slab model of the tetragonal HfO₂ (100) surface (P42/nmc, free-standing, 8 cation layers), indexed on a 3.6 × 3.6 × 5.2 Å cell, at -1.5% biaxial strain, bare / r2SCAN+rVV10 (remark: not checked against measurements; the film left that phase as it relaxed, and what it became depends on the search) / excess stress per surface in the direction of the 5.08 Å cell edge (positive values tensile) -7.86 N/m / excess in-plane normal force per unit width per face perpendicular to the 5.08 Å cell edge (positive in tension) 10.93 N/m / magnitude of the shear component of the excess stress per face along the 5.08 Å axis 0.04 N/m